Computed values

PBEsol gives SnGe2S3 in #8 a mass density of 4.762 g cm⁻³, a nearest-neighbor distance averaged over all atoms of 2.568 Å, a lattice parameter a of 12.84 Å, a unit-cell edge length b of 3.858 Å, a unit-cell parameter c of 5.548 Å and an angle between the a and c axes of the conventional cell of 113.9 degrees. PBE gives Co8Ni4As4P in #87 a lattice parameter a of 8.706 Å and a unit-cell parameter c of 5.242 Å.